First-principles data

HfMoZr4N6 [Pm], -1.2% uniaxial strain along [001] / HLE17 / density of states within about 0.4 eV of the Fermi energy 0.369 states/eV per atom
Nb5CrMn4 [P4/mmm], -4.5% biaxial strain in the (001) plane / DFT (PBEsol) / a-axis length 2.898 Å / c lattice constant 15.72 Å / density 9.261 g/cm3 / average nearest-neighbor distance 2.580 Å / shortest Cr–X distance (X in the first shell) 2.596 Å / longest Cr–neighbour distance in the first coordination sphere 2.596 Å
RbKS5 [Cm] / DFT (PBEsol) / average volume per atom 29.6 Å^3/atom
SnCdS2 [R-3m], at 1.5 GPa / DFT (PBEsol) / average volume per atom 21.2 Å^3/atom
MgNbCo4Ga2 [P4/mmm] / DFT (PBEsol) / reflectance at 589 nm 51.63 % / n at 589 nm 3.369 / n at 193 nm 1.897 / imaginary refractive index (193 nm) 2.011
Na2CO3 [P63/mmc], (0001) plane strained biaxially by -1% / DFT (r2SCAN) / ΔE vs. the undeformed cell 1.062 meV atom⁻¹ / average in-plane stress (tensile positive) -1.429 GPa
Y2ZnPtO6 [C2/m] / DFT (r2SCAN) / average volume per atom 11.9 Å^3/atom
ScAsO3 [R3m] / r2SCAN+D3(BJ) / hole effective mass (harmonic mean over directions) 1.844 mₑ
SnZnSe2, sheet, +2.4% biaxial strain in its plane / PBEsol+D3(BJ) / calculated minimum vertical band gap 1.331 eV
Ca2RuBiO6 [C2/m] / MS-PBEl / net magnetic moment μ 0.30 μ_B/atom
Co2Sn3 [P-4c2], (001) plane strained biaxially by +2% / DFT-LDA (remark: doubtful) / net magnetic moment μ 0.18 μ_B/atom
C24H14N2O2Te2 [P21/c] / HSE06+D3 / density 2.078 g/cm3 / average nearest-neighbor distance 1.200 Å / a-axis length 6.631 Å / c lattice constant 31.55 Å / angle between the a and c axes of the conventional cell 92.43 degrees / ⟨d⟩ from the Te site to its 2 NNs 2.057 Å
RbMgCrCl6 [P312], at the lattice parameters of RbMgCrBr6 / HLE16 (remark: doubtful) / electron effective mass m* 8.42 mₑ
CrCo2Ge [Fm-3m], (110) plane strained biaxially by -3% / DFT (PBEsol) / net magnetic moment μ 1.00 μ_B/atom
Ag7Al [I4/mmm] / PET-OMAD-S (machine-learned potential) / isotropic shear modulus μ (Hill approximation) 38.41 GPa / E_VRH 103.4 GPa / c11 146.6 GPa / c12 95.49 GPa / c13 95.24 GPa / c33 146.0 GPa
LaSi4C4 [P-6m2] / DFT (PBEsol) / average volume per atom 18.1 Å^3/atom